Simulation summary

According to PBE0@PBE, anti-PbCl2-type rubidium sulfide has a calculated energy band gap of 3.84 eV. According to PBE, PtFeNi₆ (space group Fm3̄m, cubic) has a calculated energy band gap of 0.00 eV.